{"compound": "trigonal AgZnIrF₆", "space_group": "P3̄1c, #163", "method": "r²SCAN + SOC", "valence spin splitting [meV]": 0.00, "valence spin splitting coefficient α [eV Å]": 0.00, "conduction spin splitting [meV]": 0.00, "conduction spin splitting coefficient α [eV Å]": 0.00}
{"compound": "orthorhombic Ti₃Cu₂Zn₃", "space_group": "Immm, #71", "method": "r²SCAN", "elastic constant (C11) [GPa]": 173, "elastic constant (C12) [GPa]": 90.2, "elastic constant (C13) [GPa]": 113, "elastic constant (C22) [GPa]": 179, "elastic constant (C23) [GPa]": 96.8, "elastic constant (C33) [GPa]": 170}
{"compound": "AuCu3-type YTl₃", "space_group": "Pm3̄m, #221", "method": "r²SCAN", "nearest neighbours (Y–Tl) [Å]": 3.35}
{"compound": "tetragonal MgTi₂Ir₃", "space_group": "P4/mmm, #123", "method": "r²SCAN", "nearest neighbours (Ti–Ir) [Å]": 2.59, "nearest neighbours (Mg–Ir) [Å]": 2.78}
{"compound": "orthorhombic Pt₃V₂S₈", "space_group": "Pbam, #55", "method": "r²SCAN", "mean electron mass [electron masses]": 0.81}
{"compound": "CaAg2SiS4", "space_group": "I222", "method": "r²SCAN", "gap slope with pressure [meV/GPa]": -36.8, "calculated gap slope with log volume [eV]": 1.66, "calculated least direct gap slope with log volume [eV]": 2.32, "hydrostatic bulk modulus [GPa]": 45.1}
{"compound": "monoclinic Rb₂SrPbBr₆", "space_group": "P2₁/c, #14", "method": "r²SCAN+rVV10", "band centre from the valence band top (filled shells, Br 4p) [eV]": -1.24}
{"compound": "rhombohedral BaMg₂Ag₂Sn₂", "space_group": "R3̄m, #166", "method": "r²SCAN", "elastic constant (C11) [GPa]": 103, "elastic constant (C12) [GPa]": 27.8, "elastic constant (C13) [GPa]": 21.5, "elastic constant (C33) [GPa]": 79.0, "elastic constant (C44) [GPa]": 21.2, "elastic constant (C14) [GPa]": 14.1}
{"compound": "hexagonal VWCo₆", "space_group": "P6̄m2, #187", "method": "r²SCAN", "field gradient Vzz (V) [×10²¹ V/m²]": -0.98, "field gradient's asymmetry (V)": 0.00, "quadrupole coupling size (V) [MHz]": 1.23, "highest NQR line (V) [MHz]": 0.263, "field gradient Vzz (W) [×10²¹ V/m²]": -4.69, "field gradient's asymmetry (W)": 0.00}
{"compound": "cubic TlAgMg₂F₆", "space_group": "Fm3̄m, #225", "method": "r²SCAN", "distance to the next valence band [eV]": 0.98}
{"compound": "α-calcium diphosphate", "method": "r²SCAN", "energy of formation [eV per atom]": -3.00, "experimental value": "formation enthalpy -3336.7 kJ/mol (α, 298 K)"}
{"compound": "monoclinic Hf₂ZrFe₂Pd₂As₄", "space_group": "Pm, #6", "method": "r²SCAN", "electrons per atom (filled shells, Pd 4d)": 9.2, "band centre from the Fermi level (filled shells, Pd 4d) [eV]": -3.71, "electrons per atom (filled shells, As 4s)": 1.5, "band centre from the Fermi level (filled shells, As 4s) [eV]": -12.14, "electrons per atom (filled shells, As 4p)": 3.8, "band centre from the Fermi level (filled shells, As 4p) [eV]": -4.22}